First-principles data

crystal & space group & system & theory & remark & result \\
\hline
gas-phase silylation Ti(N(CH3)2)2Cl2 + SiH4 → Ti(N(CH3)2)2(SiH3)Cl + HCl & - & - & r2SCAN-D4//ωB97X-D3(BJ) & not checked against measurements; the saddle lies below the separated products & activation enthalpy at 298 K (from separated reactants, singlet path) 177.2 kJ/mol \\
solid C16H48O2Si8 (SMILES C[Si](C)(C)O[Si]1(C)[Si](C)(C)[Si](C)(C)[Si](C)(O[Si](C)(C)C)[Si](C)(C)[Si]1(C)C) & - & molecular solid, space group: P21/c, formula units per primitive cell: 2 & rev-vdW-DF2 & - & density 1.079 g/cm³; lattice constant along the unique axis 10.782 Å \\
α-cristobalite SiO2(101) with 4.9 Si-CH3 per nm² & - & F atom (in F5W; bonded to W; one of 5 alike) of reacted WF6 (split into CH3F5W (with CH3 from the slab, with no bond to the surface) and F (on Si)), coverage 0.61 per nm² & PBEsol ΔSCF on r2SCAN+rVV10 geometries & its lab check passed, but had no case like this; other products may be lower & core-level F 1s binding energy (from the vacuum level of the adsorbate-free surface, calibrated to one measured line) 691.26 eV \\
free-standing HfO$_2$(111) (rhombohedral R3 parent phase, thickness of 5 cation layers) & - & 5.1 × 5.1 × 5.1 Å cell setting, extra F⁻ on the positive side and F in place of O on the negative side, 1 each per 44 Å² cell & r2SCAN on r2SCAN+rVV10 geometries & not checked against measurements; it may have no barrier to the lower form; rough, as the bare film leaves this phase; only metastable & energy change from the bare film (per pair of charges put on the faces, taking up HF and giving off H2O, negative if favorable) -2.431 eV \\
two-atom system of uncharged Cs and Lu in free space & - & lowest-lying state found, classical elastic scattering, repulsive part of the interaction, Lu initially at rest, vs. Cs lab kinetic energy & scalar-relativistic r2SCAN & not checked against measurements & nuclear stopping cross section (at 176 eV) 513 eV Å²; nuclear stopping cross section (at 528 eV) 963 eV Å²; nuclear stopping cross section (at 1760 eV) 1800 eV Å²; nuclear stopping cross section (at 5279 eV) 3050 eV Å² \\
C_Si in CoSi(100) (Co/Si-terminated, site depth 4.4 Å) & - & - & r2SCAN+rVV10 on rescaled rev-vdW-DF2 geometries & the same calculation in rev-vdW-DF2 missed its lab check on pure metals; the slab may have a lower magnetic state; the clean slab may be magnetic & substitution energy (C taken from gaseous CH4 minus 2 H2, Si returned to solid Si) 5.23 eV \\
the third transition state in the aqueous cleavage of the Al-O bond of Al(OH)2(H2O)-OSi(OH)3 (a cluster model of a silicate of Al) by two HF & - & 3 further explicit waters, etchant at 1 mol/L, its parts already together, a path on which the metal first binds the new group; at this point: 2 H transfers & B3LYP-D4/C-PCM & - & Al-O distance (bond to the leaving group) 1.953 Å; magnitude of the imaginary frequency 960 cm-1 \\
OH-terminated bixbyite In$_2$O$_3$(111) with a bridging OH density of 3.4 nm⁻² & - & surface O atom (bonded to H and 3 In; 0.3 Å below the surface's top heavy atom; one of 3 alike) & r2SCAN on r2SCAN+rVV10 geometries & - & Bader charge of O (ground state) -1.32 e; Bader charge of O (with the core hole, counting its charge) -0.86 e \\
columbium & Im$\bar{3}$m & Se at a substitutional site & LAK + defect scattering theory & - & residual resistivity in the dilute limit 5.90 μΩ cm per at.% \\
amorphous mixed oxide of indium, gallium and zinc in the atomic proportions 5:1:3 & - & Zn atom (bonded to 4 O; 3.90 Å from the defect) at an O vacancy holding two H (charge +2; as one H on metal and a hydroxyl; the missing O was bonded to 3 In and 1 Zn; nearest metals In at 2.0 Å, In at 2.5 Å, In at 2.6 Å, Zn at 2.6 Å and In at 3.6 Å) & LAK on r2SCAN geometries & such values missed their lab check; a learned potential made the glass & quadrupole coupling C_Q of ⁶⁷Zn 25.3 MHz \\
Cl on O's site in a stack of amorphous SiO$_2$ between TaN(001) electrodes with 4.0 more O per nm² & - & N = 8.0×10¹³ cm⁻², 2.5 Å from the electrode's outermost plane at interface 1, site with 1 Si and 1 Ta bonds & HSE06 hybrid DFT & one site in one model & number of Bader electrons that the electrode gains from the defect 0.54; Bader charge of the Cl atom -0.77 e \\
wurtzite beryllium monoxide & P6$_3$mc & Ni incorporated on the Be sublattice, Δμ$_i$ = 0 for all elements, relative to the elemental phases & rev-vdW-DF2 with HSE06 band edges & not checked against measurements & formation energy with Fermi level in mid gap 6.27 eV; most stable charge with Fermi level in mid gap 0.00 e \\
orthorhombic (Pca2_1) Hf$_{0.5}$Zr$_{0.5}$O$_2$(001) ferroelectric capacitor with Mo(110) electrodes at zero bias & - & 8 cation planes thick, ordered alloy, bcc Mo strained to fit the film, abrupt single-domain model, polarization counted from cubic fluorite, with W in place of all the outermost cations and 1 O added for each outermost cation at its top interface, polarized away from the top interface & PBEsol with a finer k-mesh on r2SCAN+rVV10 geometries & the same calculation in HSE06 missed its lab check; the film became distorted at an interface & electron barrier (interface that the polarization points away from) 1.92 eV; electron barrier (interface that the polarization points toward) 1.24 eV; hole barrier (interface that the polarization points away from) 2.14 eV; hole barrier (interface that the polarization points toward) 2.82 eV \\
wurtzite AlN co-doped with Mg (16.7% of cation sites) and Ti (16.7% of cation sites) & - & zero stress, single Al$_{32}$Mg$_8$Ti$_8$N$_{48}$ SQS, monodomain state & r2SCAN+rVV10 & this method missed its lab check & piezoelectric constant d33 11.2 pm/V; piezoelectric constant d31 -4.1 pm/V; piezoelectric constant d15 -2.2 pm/V; piezoelectric constant d33,f of a clamped film (along c) 7.33 pm/V \\
cyclic C(CH)CCCCHCH adsorbed on the Ru(10$\bar{1}$5) surface & - & - & optB88-vdW//rev-vdW-DF2 & the same calculation in rev-vdW-DF2 missed its lab check & formation energy (against CH4(g) and H2(g)) 7.44 eV \\
Ge (Fd-3m) with Te on 3.12% of the Ge sites (1.4×10²¹ cm⁻³) & - & periodic array of neutral dopants, at the undoped r2SCAN lattice, no spin-orbit coupling, conduction band edge taken at L & r2SCAN meta-GGA & not checked against measurements & dopant scattering potential for electrons (rms matrix element times cell volume, between states 1.11 Å⁻¹ apart and 0.03 eV from the band edge) 70 eV Å³ \\
gas-phase reaction GeCl3(OiPr) → GeHCl3 + Me2CO & - & - & ωB97M(2)//PBE0-D3(BJ) & not checked against measurements & reaction enthalpy at 298 K 90.8 kJ/mol \\
low-density amorphous structure of InGaZnO$_4$ at 4.75 grams per cubic centimetre & - & In atom (neighbours O at 2.00, 2.06, 2.09 and 2.13 Å; nearest metal In at 3.26 Å; 2.4 Å from the defect) at an O vacancy (charge +2; the missing O was bonded to 3 In and 1 Ga; nearest metals In at 2.4 Å, In at 2.6 Å, Ga at 2.7 Å, In at 3.0 Å and Zn at 3.6 Å) & r2SCAN meta-GGA & such values missed their lab check, which had only other elements; a learned potential made the glass; the structure isn't a minimum in HSE06; includes a lasting rearrangement of the glass & quadrupole coupling C_Q of ¹¹⁵In -273 MHz; field-gradient asymmetry η 0.56 \\
the gas-phase reaction CHF3 → CF2 + HF & - & - & optB88-vdW//PBE0-D3(BJ) & the same calculation in ωB97M-V missed its lab check on main-group barriers & activation enthalpy at 298 K (one step) 257.8 kJ/mol \\
dissociative ionization of gaseous SnOF into SnO + F⁺ + 2 e⁻ by electron impact & - & - & r2SCAN-D4//ωB97X-D3(BJ) & not checked against measurements & thermochemical threshold energy at 0 K 20.68 eV \\
amorphous Ta2O5 with 4.7 OH per nm² & - & MoOF4 adsorbed, 1.27 nm² cell & HSE06-D3(BJ)//r2SCAN+rVV10 & not checked against measurements; includes a surface proton's move; one patch of a glass that a learned potential made; the slab has a lower form & molecular adsorption energy (negative if bound) -1.81 eV \\
adsorbed CH$_3$CH(CH$_2$)NC(CH$_2$)N on Ni/Si-terminated NiSi(111) & - & - & rev-vdW-DF2 & this method missed its lab check & formation energy (against CH4(g), NH3(g) and H2(g)) 3.59 eV \\
an O vacancy with added S near the interface of amorphous HfO2 on amorphous In2O3 & - & 0.6 Å into the amorphous In2O3 from interface 1 & r2SCAN meta-GGA & one site in one model; a metastable level in HSE06; the glass itself may hold the carrier; includes a wider rearrangement of the stack; the same calculation in HSE06 missed its lab check & transition level above valence band of amorphous In2O3 (+3/+2) 0.01 eV; transition level above valence band of amorphous In2O3 (+1/0) 0.53 eV \\
polar orthorhombic (Pca21) ZrO2 with Ce on 9.38% of the cation sites & - & stress-free, one quasi-random Zr29Ce3O64 cell & DFT (PBEsol) & - & lattice constant a 5.281 Å; lattice constant b 5.090 Å; lattice constant c 5.115 Å \\